Computed values

With r2SCAN+rVV10, we obtain for the band of the O-H stretch of hydrogen-bonded OH bonded to Mo (one mode per cell) at the reacting site after the step O-MoOCl3* + H2O → O-MoOCl2(OH)* + HCl (earlier: MoOCl4 binds at O-H and loses Cl as HCl) on α-cristobalite SiO₂(101) surface with 4.9 single silanol groups per nm² (slab model with a cell area of 1.6 nm²) (remark: such values missed their lab check in r2SCAN+rVV10; the product may have lower forms; rough for a hydrogen-bonded group) an anharmonic vibrational frequency in the Morse approximation of 2828 cm⁻¹. Calculations on the band of the antisymmetric N-H stretch of weakly hydrogen-bonded NH2 bonded to two Hf (one mode per cell) at the reacting site after the step N-H* + MoO2Cl2 → N-MoO2Cl* + HCl on amine-functionalized monoclinic HfO₂(001) (3.8 bridging NH₂ per nm², 3.8 bridging OH per nm²) (slab model with a cell area of 1.1 nm²) with r2SCAN+rVV10 (remark: such values missed their lab check in r2SCAN+rVV10; the product may have lower forms; rough for a hydrogen-bonded group) yield an anharmonic vibrational frequency in the Morse approximation of 3364 cm⁻¹. Calculations on the band of the N-H stretch of weakly hydrogen-bonded NH bonded to two Si (3 modes per cell) at the reacting site before the step N-H* + HfBr4 → N-HfBr3* + HBr on β-Si₃N₄(0001) covered with NH₂ (6.0 nm⁻²) and NH (6.0 nm⁻²) (slab model with a cell area of 1.5 nm²) with r2SCAN+rVV10 (remark: such values missed their lab check in r2SCAN+rVV10; rough for a hydrogen-bonded group) yield an anharmonic vibrational frequency in the Morse approximation of 3222 cm⁻¹.